Simulation summary

We ran r2SCAN+rVV10 on Ge-site Rh in ordered GeSe0.75S0.25 (space group P-1) (ordered alloy, Wyckoff position 2i with 1 S and 2 Se neighbors at an average distance of 2.53 Å) and found that its Rh–Ge nearest-neighbour bond length for charge -3 is 2.36 Å and its displacement of Rh from the lattice site in charge state -3 is 0.96 Å.
When an O atom (bonded to 4 In; 2.76 Å from the defect) at interstitial H (charge +1; as a hydroxyl; nearest metals Zn at 2.3 Å, Zn at 2.3 Å, In at 2.5 Å, In at 2.6 Å and In at 2.7 Å) in amorphous In-Zn oxide (In:Zn = 5:1) is calculated with LAK on r2SCAN geometries (remark: such values missed their lab check; a learned potential made the glass; the sign means little, as η is near 1), the ¹⁷O quadrupole coupling C_Q (eQV_zz/h) is -2.42 MHz.
When N-site C adjacent to Si-site B in beta-silicon nitride (space group P6_3/m) (N sublattice position coordinated by 3 Si atoms, mean separation 1.73 Å, total spin magnetization 0 μB (charge state 0), 1 μB (charge state -1)) is calculated with r2SCAN + one-dimensional multiphonon theory with HSE06 coupling (remark: from an extrapolated curve; depends on where the coupling is taken; such values missed their lab check badly, and real capture can be far faster), the direct nonradiative multiphonon electron capture cross section at T = 300 K, initial charge state 0 is 5.7e-15 cm².
When the reaction C6H6* → cyclo[CCHCHCHCHCH]* + H* on Si/Ti-terminated C54-TiSi2(131) (axes a < b < c) is calculated with rev-vdW-DF2, the C-H bond length in the transition state (breaking bond) is 1.67 Å, the absolute value of the transition-state imaginary frequency, frozen slab is 945 cm^-1, the Bader charge on the adsorbate in the transition state (net) is -0.98 e and the ΔE_ZPE‡ for the forward reaction is -0.20 eV.
When the elementary step SiH3N(CH3)2* → SiH2N(CH3)2* + H* on TaSi2(10-12) (Si termination) with N(CH3)2 pre-adsorbed at 3.9 per nm² (slab area 1.53 × 10⁻¹⁴ cm² per cell) is calculated with RPBE//rev-vdW-DF2 (remark: an adsorbed state may be short-lived; it may split as it lands; the layer rearranges into a higher form than its reference, and a lower one may exist; no saddle, as the path falls straight to the products; the reactant is unbound in this method, so this means little), the activation energy along the proposed path, from the adsorbed reactant is 1.05 eV.
We ran r2SCAN on an O atom (bonded to 2 In and 2 Zn; 3.87 Å from the defect) at an O vacancy (charge +2; the missing O was bonded to 2 In, 1 Ga and 1 Zn; nearest metals Zn at 2.0 Å, Ga at 2.5 Å, In at 2.6 Å, In at 2.7 Å and Ga at 2.8 Å) in amorphous 2:1:2 indium-gallium-zinc oxide (remark: such values missed their lab check; a learned potential made the glass) and found that its ¹⁷O quadrupole coupling C_Q (eQV_zz/h) is -2.80 MHz and its quadrupolar asymmetry is 0.25.
When HCOOH* → HCO* + OH* on C6H6-precovered Mo(110) (1.7 C6H6/nm²) (slab area 1.75 × 10⁻¹⁴ cm² per cell) is calculated with harmonic transition-state theory on optB88-vdW//rev-vdW-DF2 (remark: the same calculation in rev-vdW-DF2 missed its lab check on clean surfaces' barriers), the base-10 logarithm of the forward reaction rate constant in s⁻¹ at 200 °C is 12.5, the base-10 logarithm of the forward reaction rate constant in s⁻¹ at 300 °C is 12.7, the base-10 logarithm of the forward reaction rate constant in s⁻¹ at 400 °C is 12.8 and the log10 of the reverse rate constant in s⁻¹ at 300 °C, per site at unit coverages is -0.5.
We ran r2SCAN on Hf-site W adjacent to Hf-site Ga in ordered Hf0.5Zr0.5O2 (space group Pc) (+1 charge state, polar o-phase, Hf and Zr ordered on alternate (001) planes) (remark: such values missed their lab check) and found that its initial-state O 1s core-level binding energy shift relative to the pristine crystal for an atom 2.9 Å from the defect center (2nd highest value among 3 inequivalent site types at that distance) is 0.73 eV, its initial-state O 1s core-level binding-energy shift relative to the perfect crystal (single atom 2.9 Å from the defect center, highest value among 3 inequivalent sites at that distance) is 0.86 eV, its initial-state O 1s BE shift vs. pristine bulk (one atom at 3.3 Å from the defect center, lower-valued of 2 distinct environments there) is 0.09 eV, its O 1s BE(defective) − BE(pristine), initial state only, single atom, higher-valued of 2 kinds of site at 3.3 Å from the defect centre is 0.25 eV, its O 1s XPS binding energy shift from the pristine host (initial-state approximation, one atom 3.4 Å away from the defect center) is 0.17 eV and its O 1s XPS binding energy shift from the pristine host (initial-state approximation, one atom 3.6 Å away from the defect center) is 1.46 eV.
When Sc,V-codoped polar orthorhombic HfO2 (Pca2₁) with 6.25% Sc and 6.25% V on the cation sites (zero external stress, one special quasi-random Hf28Sc2V2O64 cell, domain-wall-free switching with interchange of the spacer and polar layers) is calculated with PBEsol (remark: not checked against measurements; another path to the same state is lower), the ferroelectric switching energy barrier is 49.1 meV per formula unit.
When an O vacancy holding one H in amorphous Sn-Zn oxide (Sn:Zn = 1:1) (charge -1, with H bonded to Sn at 1.79 Å, Sn at 2.18 Å, and 2.48 Å from the nearest O) is calculated with r2SCAN (remark: a learned potential made the glass; this method's wavenumbers just missed their lab check), the highest-frequency H vibrational mode (harmonic) is 1588 cm^-1 and the Q_B(H) is -0.46 e.
We ran r2SCAN+rVV10 on a gain peak (mostly the wag of CH2 bonded to C and Zn) in the infrared difference spectrum (after less before, reacting groups only, field normal to the surface, 20 cm-1 line width) of the step O-H* + ZnEt2 → O-ZnEt* + C2H6 on a-InGaZnO4 terminated by OH at an areal density of 6.9 nm⁻² (computational cell 1.2 nm² in area) (remark: not checked against measurements; one small patch, and a learned potential made the glass; noisy force constants; the product may have lower forms) and found that its gain in integrated IR intensity per cell, taken as that of one line of matching height is 11 km/mol.
When the CHC* → CH* + C* step on the mixed Mo/Si-terminated (110) surface of tetragonal MoSi2 is calculated with RPBE//rev-vdW-DF2 (remark: not checked against measurements), the energy of reaction with all species adsorbed separately is -0.81 eV.
When a substitutional In dopant adjacent to a substitutional In dopant in germanium-I (total spin moment of 0 μB in the 0 charge state and 1 μB in the -1 charge state) is calculated with HSE06 (remark: the pair isn't bound at some charges; such barriers missed their lab check, and real ones can be far lower), the E_b (Marcus), electron capture, q = 0 is 0.22 eV and the hole capture barrier from Marcus theory (initial charge state -1) is 0.04 eV.
We ran optB88-vdW//rev-vdW-DF2 on the Si3H8* → SiH3SiHSiH3* + H* step on Co/Si-terminated CoSi(100) carrying 2.6 preadsorbed acetylacetonate (acac) ligands per nm² (1.56 nm² cell, acac: acetylacetonate) (remark: the same calculation in rev-vdW-DF2 missed its lab check on clean surfaces' barriers; an adsorbate has partly split; it may split as it lands) and found that its forward activation barrier from the adsorbed reactant is 0.28 eV.
When an O vacancy near the interface of SiO2 on the polar faces of 4H-SiC (model 3) (2.3 Å into the amorphous SiO2 from interface 2, the C face, (000-1), of 4H-SiC against SiO2, at a site bonded to 2 Si) is calculated with HISS (remark: one site in one model; one charge is only metastable; the same calculation in HSE06 missed its lab check), the E(+2/0) − E_V in terms of the 4H-SiC valence band edge is -0.07 eV and the E(+1/0) − E_V in terms of the 4H-SiC valence band edge is -0.39 eV.
We ran r2SCAN+rVV10 on the band of the twist of CH2 bonded to Al and C (mixed with the rock of CH3 bonded to C; one mode per cell) at the reacting site after the step O-H* + AlEt3 → O-AlEt2* + C2H6 on OH-covered monoclinic HfO2(-111) (2.3 terminal OH nm⁻², 2.3 bridging OH nm⁻²) (computational cell 1.3 nm² in area) (remark: the product may have lower forms) and found that its proportion of the band due to the named motion is 45 %.
We ran r2SCAN+rVV10 on the reaction O-Ti(NMe2)3* + H2O → O-Ti(NMe2)2(OH)* + HNMe2 (co-reactant's ligand exchange; following O-H* + Ti(NMe2)4 → O-Ti(NMe2)3* + HNMe2; the grafted Ti is bonded to two O and one OH of the surface) on monoclinic ZrO2(001) bearing 7.5 bridging OH per nm² (hydroxylated) (simulation box cross-sectional area: 1.07 nm2) and found that its ε_HOMO of the product slab relative to the vacuum level after removal of any volatile product is -5.32 eV, its energy of the slab's lowest unoccupied state relative to the vacuum level after reaction and removal of any gas-phase product is -2.47 eV and its change in outward dipole moment per cell from the pre-reaction to the post-reaction surface (any gaseous product removed) is -0.18 e Å.
We ran rev-vdW-DF2 on diffusion of the interstitial O along the coincidence interface of Pnma NiSi(010) with two sheets of graphene (supercell with 4:21 surface unit cells, rotation angle 12.6°, in-plane strains in graphene of 2.4% and 1%) (remark: the same calculation in r2SCAN missed its lab check; an idealized interface; some host atoms leave their sites in the lowest form) and found that its ΔE_seg (reference: same defect in bulk NiSi, negative = segregation favored) is -3.28 eV.
When Y-doped polar orthorhombic HfO2 (Pca2₁) with Y on 6.25% of cation sites and charge-compensating vacancies on 1.56% of O sites ((001) film, ε_xx = ε_yy = +3%, single SQS cell (Hf30Y2O63)) is calculated with r2SCAN+rVV10, the mean bond length around Hf is 2.139 Å.
We ran rev-vdW-DF2 on the reaction AlH3(N(CH3)3)* → AlH2(N(CH3)3)* + H* on Al-terminated RuAl(100) precovered with 1.9 dmbd per nm² (1.61 nm² cell, dmbd: 2,3-dimethylbutadiene) (remark: this method missed its lab check on clean surfaces' barriers) and found that its forward activation barrier from the adsorbed reactant is 1.14 eV and its TS energy vs. gas-phase reactant is -0.90 eV.
We ran rev-vdW-DF2 on r2SCAN+rVV10 geometries on the reaction B-N + CH3OH → B-OCH3 + H-N of one molecule with one B-N bond in amorphous SiBCN with 8% H (modelled as Si28B24N54C8H10) (at one 1.44 Å bond picked as typical, with the attacked B bonded to 2 N and 1 C, and the leaving N to 2 B and 1 Si at angles of 117° and 121° to the bond) (remark: not checked against measurements; the glass is a bond-switching model; other bonds change too; this glass's gap and easiest reactions may be those of defects; counted from a lower form of the glass) and found that its reactant complex energy with respect to the isolated molecule and the empty glass is -0.55 eV.
We ran rev-vdW-DF2//r2SCAN+rVV10 on the reaction O-Al(NMe2)2* + H2O → O-Al(NMe2)(OH)* + HNMe2 (co-reactant's ligand exchange; following O-H* + Al(NMe2)3 → O-Al(NMe2)2* + HNMe2; the grafted Al is bonded to one O and one OH of the surface) on α-cristobalite SiO2(101) with a single-silanol surface concentration of 4.9 × 10¹⁴ cm⁻² (simulation box cross-sectional area: 1.63 nm2) (remark: not checked against measurements; other bonds change too) and found that its reaction energy with reactants and products at infinite separation is -2.15 eV.
We ran harmonic transition-state theory on optB88-vdW//rev-vdW-DF2 on the reaction O2* → 2 O* on Ru(10-15) precovered with 2.2 tmm per nm² (1.35 nm² cell, tmm: trimethylenemethane) (remark: the same calculation in rev-vdW-DF2 missed its lab check on clean surfaces' barriers; the layer rearranges into a lower form than its reference; counts from the reactant's rearranged layer; the search may have missed a lower arrangement of the layer; no saddle was found on the path) and found that its log10 of the reverse rate constant in s⁻¹ at 300 °C, per site at unit coverages is -17.4.
We ran ωB97M-V//ωB97X-D3(BJ) on the gas-phase ligand exchange SiH(N(CH3)2)3 + Zn(C2H5)2 → SiH(CH2CH3)(N(CH3)2)2 + Zn(N(CH3)2)(C2H5) (remark: not checked against measurements) and found that its enthalpic barrier at 298 K from infinitely separated reactants along the singlet reaction path is 81.8 kJ/mol.
We ran r2SCAN+rVV10 on C-substituted perovskite CaTiO3 (1 C on Ti sites per 8 formula units) (zero-stress geometry, space group P1, pseudocubic axes labelled so that a ≤ b ≤ c) (remark: this method missed its lab check; the cell is polar, so this may be a frozen ferroelectric's response) and found that its polar soft-mode frequency ω_SM along a is 103 cm^-1, its soft-mode frequency ω_s in the b direction is 117 cm^-1, its frequency of the c-polarised soft phonon is 87 cm^-1, its soft-mode fraction of the ionic dielectric tensor component ε_ion,aa is 0.14, its ratio of the soft-mode dielectric strength to the ionic permittivity along b is 0.32 and its c-axis soft-mode contribution normalized to the c-axis ionic dielectric constant is 0.21.
We ran rev-vdW-DF2 on SiH3CH3 adsorbate on delta-Ni2Si(100) indexed with b < a < c, Ni termination, precovered with CH2CHCH2 at 2.9 nm⁻² (slab area 1.05 × 10⁻¹⁴ cm² per cell) (remark: the layer rearranges into a higher form than its reference, and a lower one may exist) and found that its d_min(Si–Ni), adsorbate Si to surface Ni is 2.29 Å, its d_min(H–Ni), adsorbate H to surface Ni is 1.55 Å, its d(C–H) in the adsorbate is 1.10 Å, its d(C–Si) in the adsorbate is 1.89 Å and its longest intra-adsorbate Si-H bond length is 1.81 Å.
We ran LAK ΔSCF on r2SCAN geometries on an O atom (neighbours Ga at 1.89 Å (which has 4 O), In at 2.21 Å (4 O), In at 2.30 Å (6 O), In at 2.35 Å (4 O); 2.48 Å from the defect) at an O vacancy holding two H (charge 0; as two H on metals; the missing O was bonded to 1 In and 2 Ga; nearest metals Ga at 2.0 Å, In at 2.1 Å, Ga at 2.5 Å, In at 3.0 Å and Ga at 3.4 Å) in amorphous In-Ga-Zn oxide (In:Ga:Zn = 2:3:1) (remark: not checked against measurements; a learned potential made the glass) and found that its oxygen 1s core-level binding energy minus its mean value in the film without defects is 0.04 eV.
We ran LAK on r2SCAN geometries on S-substituted AlP (F-43m, 3.12% S occupancy on the P site, 7.6×10²⁰ cm⁻³) (without spin-orbit coupling, periodic arrangement of neutral dopant atoms, undoped bulk r2SCAN cell dimensions) (remark: not checked against measurements) and found that its number of free electrons donated by each dopant atom is 1.
When a substitutional Sn dopant adjacent to a substitutional S dopant in diamond cubic silicon (space group Fd-3m) (charge +1, spin 1/2, about C3v symmetry, nucleus: Si with 4 Si at 2.36 Å, 5.86 Å from the atom with the most spin, mean of 6 alike) is calculated with PBEsol on HSE06 geometries (remark: probably depends on the cell's size), the spin density integrated over the atom's Voronoi cell is 0.007 electrons.
We ran HSE06 + a hydrogenic model with r2SCAN's band mass on Al on Zn's site in MgZn3Se4 (space group P-43m) (an ordered alloy) (remark: the host's gap may be too narrow; this method missed its lab check) and found that its trap level E_t − E_v (+/0) is 2.61 eV and its trap depth E_c − E_t (+/0) is 0.03 eV.
We ran LAK on r2SCAN geometries on Pmc2₁ MgZnO2 with an W-for-Mg substitution level of 3.12% (6.6×10²⁰ cm⁻³) (long-range-ordered alloy, q = 0 dopant with periodic images, r2SCAN lattice of the undoped host, site point group m, no SOC) (remark: not checked against measurements; another form is close in energy, and other methods may prefer it) and found that its E_F relative to the CB edge is 0.641 eV.
We ran LAK on r2SCAN geometries on Sb-substituted ZnSe (F-43m, 3.12% Sb occupancy on the Se site, 6.9×10²⁰ cm⁻³) (periodic dopant array, charge state q = 0, cell fixed to the undoped r2SCAN lattice, local symmetry -43m, no SOC) (remark: not checked against measurements; another form is close in energy, and other methods may prefer it; its carriers are neither clearly free nor bound; the valence band edge is ill-defined) and found that its theoretical band centre of the majority-spin Sb p impurity band in the band gap above the VBM is 0.15 eV, its theoretical E − E_V at the bottom of the majority-spin Sb p gap level is -0.05 eV, its theoretical upper edge of the majority-spin Sb p in-gap level relative to the VBM is 0.31 eV, its occupancy f of the majority-spin gap level with Sb p character is 100 % and its majority-spin Sb p gap-level weight on Sb is 35 %.